DFT results

We ran r2SCAN meta-GGA on Ga4AlBN6 [P3m1] (remark: doubtful: the cell is unstable against strain in DFT) and found that its second-order elastic constant C11 is 234.6 GPa, its second-order elastic constant C12 is 277.3 GPa, its second-order elastic constant C13 is 98.66 GPa, its second-order elastic constant C33 is 490.5 GPa and its second-order elastic constant C44 is 91.92 GPa.
When TiS [I4_1md] is calculated with GFN1-xTB (tight binding), the second-order elastic constant C11 is 102.2 GPa, the second-order elastic constant C12 is 126.5 GPa, the second-order elastic constant C13 is 61.75 GPa, the second-order elastic constant C33 is 142.4 GPa and the second-order elastic constant C44 is 44.10 GPa.
We ran PET-MAD-S 1.6 (machine-learned potential) on Ir2TiGa [Fm-3m] (on the lattice of Ir2ZnGa) and found that its second-order elastic constant C11 is 178.1 GPa, its second-order elastic constant C12 is 334.1 GPa and its second-order elastic constant C44 is 142.5 GPa.
When SrMnZnSb [P4/nmm] is calculated with MACE-MPA-0 (machine-learned potential) (remark: not the ground state; doubtful: it relaxed to a cell whose proportions differ from the given one's by over 8%), the second-order elastic constant C11 is 42.61 GPa, the second-order elastic constant C12 is 5.64 GPa, the second-order elastic constant C13 is 19.76 GPa, the second-order elastic constant C33 is 36.30 GPa and the second-order elastic constant C44 is -12.86 GPa.
We ran MACE-MPA-0 (machine-learned potential) on CoCu3Sn4 [P4/mmm] (remark: doubtful: it relaxed to a cell whose proportions differ from the given one's by over 8%) and found that its second-order elastic constant C11 is 81.52 GPa, its second-order elastic constant C12 is 77.91 GPa, its second-order elastic constant C13 is 82.22 GPa, its second-order elastic constant C33 is 98.32 GPa and its second-order elastic constant C44 is -4.61 GPa.
We ran PET-MAD-S 1.6 (machine-learned potential) on KIn3As2Se2 [P-4m2] (remark: doubtful: the cell is unstable against strain in DFT) and found that its second-order elastic constant C11 is 67.70 GPa, its second-order elastic constant C12 is 12.92 GPa, its second-order elastic constant C13 is 28.93 GPa, its second-order elastic constant C33 is 61.18 GPa and its second-order elastic constant C44 is -21.33 GPa.
We ran MACE-MPA-0 (machine-learned potential) on Ti2Nb2B3 [R-3m] and found that its second-order elastic constant C11 is 241.7 GPa, its second-order elastic constant C12 is 146.2 GPa, its second-order elastic constant C13 is 107.8 GPa, its second-order elastic constant C33 is 209.6 GPa and its second-order elastic constant C44 is -54.39 GPa.
When Pd4Cd3 [R-3] is calculated with DFT (PBEsol) (remark: doubtful: the cell is unstable against strain in DFT), the second-order elastic constant C11 is 223.6 GPa, the second-order elastic constant C12 is 119.7 GPa, the second-order elastic constant C13 is 89.30 GPa, the second-order elastic constant C33 is 256.0 GPa and the second-order elastic constant C44 is 18.08 GPa.